Simulation summary

O vacancy in the vicinity of the a-InGaZn4O7/a-HfO2 interface (0.2 Å into the amorphous HfO2 from interface 1) was studied in HSE06 (remark: one site in one model; shallow levels aren't counted; the defect moves or rebonds away from this site; a lower structure may be missing), where its stable charge across the gap of amorphous InGaZn4O7 equals 2 e.
Within TASK, Al on Zn's site near the interface of amorphous Al2O3 on amorphous InGaZn4O7 (0.1 Å into the amorphous InGaZn4O7 from interface 1) (remark: one site in one model; shallow levels aren't counted) is found to have a stable charge across the gap of amorphous InGaZn4O7 of 1 e.